When Na3CuTi2S6 (C2/m, monoclinic) is calculated with DFT (r2SCAN), the nearest neighbours (Ti–S) is 2.45 Å, the nearest neighbours (Cu–S) is 2.53 Å and the nearest neighbours (Na–S) is 2.77 Å.
We ran r2SCAN+U on CrV2MoO6 (R3) and found that its nearest neighbours (V–O) is 1.97 Å, its nearest neighbours (Cr–O) is 1.98 Å and its nearest neighbours (Mo–O) is 2.09 Å.
When K3CuF6 (P-1) is calculated with DFT (r2SCAN), the nearest neighbours (Cu–F) is 1.89 Å and the nearest neighbours (K–F) is 2.51 Å.
We ran DFT (r2SCAN) on SrPuGeO5 (C2/c, monoclinic) and found that its nearest neighbours (Ge–O) is 1.77 Å, its nearest neighbours (Pu–O) is 2.10 Å and its nearest neighbours (Sr–O) is 2.43 Å.
We ran DFT (r2SCAN) on La2Y2Au3 (I2_13, cubic) and found that its nearest neighbours (La–Au) is 3.02 Å and its nearest neighbours (Y–Au) is 3.04 Å.
We ran DFT (r2SCAN) on Na6OsO6 (R-3) and found that its nearest neighbours (Os–O) is 1.95 Å and its nearest neighbours (Na–O) is 2.25 Å.
We ran r2SCAN+U on LuFePoO6 (P-31c) and found that its nearest neighbours (Fe–O) is 2.03 Å, its nearest neighbours (Po–O) is 2.04 Å and its nearest neighbours (Lu–O) is 2.25 Å.
We ran DFT (r2SCAN) on LaTiB4 (P6/mmm, hexagonal) and found that its nearest neighbours (B–B) is 1.80 Å, its nearest neighbours (Ti–B) is 2.39 Å and its nearest neighbours (La–B) is 2.93 Å.
We ran r2SCAN+rVV10 on CaEuTe2 (R-3m, rhombohedral) and found that its nearest neighbours (Ca–Te) is 3.18 Å and its nearest neighbours (Eu–Te) is 3.25 Å.
We ran DFT (r2SCAN) on Ba3Rh2Ga9 (Immm, orthorhombic) and found that its nearest neighbours (Rh–Ga) is 2.48 Å, its nearest neighbours (Ga–Ga) is 2.68 Å and its nearest neighbours (Ba–Ga) is 3.33 Å.
We ran DFT (r2SCAN) on Na2Cr2SnS6 (C2/m, monoclinic) and found that its nearest neighbours (Cr–S) is 2.42 Å, its nearest neighbours (Sn–S) is 2.54 Å and its nearest neighbours (Na–S) is 2.84 Å.
When Ni2In3 (P-3m1, trigonal) is calculated with DFT (r2SCAN), the nearest neighbours (Ni–In) is 2.62 Å.